First-principles data

crystal; system; functional; remark; Arrhenius Ea for molecular desorption at 400 °C [eV]; log10 of the desorption prefactor of the molecularly adsorbed species in s⁻¹ at 400 °C; log10(k_des/s⁻¹) for molecular desorption at 250 °C; log10(k_des/s⁻¹) for molecular desorption at 400 °C
(001)-oriented monoclinic HfO2 with an aminated surface of 3.8 NH2 bridges and 3.8 OH bridges per nm²; "MoO2Cl2 adsorbed on a full inhibitor layer of aniline (bound by aniline + NH2* → C6H6N* + NH3; 3.8 per nm²), cell footprint 1.06 nm²"; transition-state theory on r2SCAN+rVV10; "not checked against measurements; the slab has a lower form; with estimated vibrations"; 0.46; 16.4; 11.9; 13.0